Simulation summary

Formula & Space group & Theory & Result \\
\hline
CrPbIO$_6$ & No. 149 & DFT (r2SCAN) & m$_h$* (ab plane) 6.3 m₀; hole mass parallel to the c-axis 10 m₀ \\
Hf$_4$ScN$_4$ & No. 87 & DFT (r2SCAN) & real part of the dielectric function at 633 nm -7.9; absorptive part ε$_2$ of the complex permittivity for 633 nm light 23 \\
VTa$_2$Sb & No. 40 & DFT (r2SCAN) & formation energy -0.17 eV/atom \\
Sn$_3$GaRh & No. 12 & DFT (r2SCAN) & ε$_2$ at 0.5 eV excluding the intraband (Drude) term 64; ε$_2$ at 0.75 eV excluding the intraband (Drude) term 47; ε$_2$ at 1 eV excluding the intraband (Drude) term 48; ε$_2$ at 1.25 eV excluding the intraband (Drude) term 41; ε$_2$ at 1.5 eV excluding the intraband (Drude) term 38; ε$_2$ at 2 eV excluding the intraband (Drude) term 34 \\
SiTe & No. 36 & r2SCAN+rVV10 & E above hull 58 meV/atom; E$_{coh}$ per atom 3.68 eV/atom; ρ 4.51 g/cc; formation energy with SOC -0.017 eV/atom \\
GaCr$_3$C$_2$ & No. 194 & DFT (r2SCAN) & μ_Ga -0.08 μB; μ_C -0.07 μB \\
Ni4Zn5Ga & C2/m & DFT (r2SCAN) & resistivity × MFP, worst axis 14.8 ×10⁻¹⁶ Ω m² \\
AlPtMgLa & No. 36 & DFT (r2SCAN) & lightness (L*) 79; CIE a* -1; color parameter b* 0.00; chroma C* 1 \\
B2 PdLu & - & DFT (r2SCAN) & shear modulus μ 39.5 GPa; elastic modulus (E) 106 GPa; Poisson's ratio ν 0.34; ρ 11.7 g/cc; bulk modulus B 110 GPa; universal anisotropic index 0.01 \\
Sr2(OH)2BrCl & P3m1 & DFT (r2SCAN) & calculated minimum direct band gap 5.15 eV \\
InCaLiN$_2$ & No. 14 & DFT (r2SCAN) & average atomic basin volume of lithium from Bader analysis 3.2 Å³; average atomic basin volume of calcium from Bader analysis 12.1 Å³; average atomic basin volume of indium from Bader analysis 16.0 Å³; average atomic basin volume of nitrogen from Bader analysis 18.0 Å³ \\
BaMgPt2In & I-4m2 & DFT (r2SCAN) & average atomic basin volume of barium from Bader analysis 25.4 Å³; average atomic basin volume of magnesium from Bader analysis 6.8 Å³; average atomic basin volume of platinum from Bader analysis 31.6 Å³; average atomic basin volume of indium from Bader analysis 21.9 Å³ \\